Computed values

## MnP-type platinum monogermanide (#62), r2SCAN structure, axes b < a < c
HSE06 results
Sharvin conductance per unit area through the (111) plane: 0.433 ×10¹⁵ S/m²

## amorphous InGaZnO4, Zn atom (bonded to 5 O; 3.94 Å from the defect) at an O vacancy holding one H (charge -1; as H on metal; the missing O was bonded to 3 In and 1 Ga; nearest metals In at 2.1 Å, In at 2.3 Å, Ga at 2.4 Å, In at 2.6 Å and Ga at 3.7 Å)
r2SCAN results
remark: such values missed their lab check; a learned potential made the glass; metals trap two of the electrons, and in HSE06 such forms are almost never as stable as charge +1
C_Q(⁶⁷Zn): 20.7 MHz
η (EFG): 0.79